Simulation summary

Crystal & System & Theory & Remark & Result \\
\hline
low-density a-InGaZnO$_4$ model with ρ = 5.53 g·cm⁻³ & Zn atom (with a share of the trapped electrons; neighbours O at 1.98 and 1.98 Å; H at 1.94 Å; nearest metal Ga at 2.49 Å; 1.23 Å from the defect) at an O vacancy holding one H (charge -1; as H on metal; the missing O was bonded to 1 Ga and 2 Zn; nearest metals Zn at 1.2 Å, Zn at 1.8 Å, Ga at 1.9 Å, Zn at 3.3 Å and Ga at 3.8 Å) & r2SCAN & such values missed their lab check; a learned potential made the glass; it may ionize in a larger cell; metals trap two of the electrons, and in HSE06 such forms are almost never as stable as charge +1 & ⁶⁷Zn C_Q 18.4 MHz; asymmetry parameter η of the electric field gradient tensor 0.13 \\
amorphous gallium zinc oxide with an atomic Ga:Zn ratio of 1:2 & Zn atom (bonded to 4 O; to 5 O without the defect; 2.42 Å from the defect) at an O vacancy holding two H (charge 0; as two H on metals; the missing O was bonded to 1 Ga and 3 Zn; nearest metals Ga at 1.7 Å, Zn at 2.2 Å, Zn at 2.4 Å, Zn at 2.5 Å and Zn at 3.3 Å) & LAK on r²SCAN geometries & such values missed their lab check; a learned potential made the glass; includes a lasting rearrangement of the glass & ⁶⁷Zn C_Q 23.5 MHz \\